{"formula": "SnP2O7", "sg": "R-3, No. 148", "xc": "r2SCAN meta-GGA", "average voltage vs. Li down to 1.5 V [V]": 2.64, "capacity for lithium uptake on discharge to 1.5 V [mAh/g]": 481, "ΔV/V0 after Li uptake to a lower cutoff of 1.5 V [%]": 26, "capacity fraction attributable to Sn if fully reduced [%]": 76}
{"formula": "FePO4", "sg": "C2221, No. 20", "xc": "r2SCAN+U", "average voltage vs. Li down to 1.5 V [V]": 2.70, "capacity for lithium uptake on discharge to 1.5 V [mAh/g]": 533, "ΔV/V0 after Li uptake to a lower cutoff of 1.5 V [%]": -5, "capacity fraction attributable to Fe if fully reduced [%]": 100}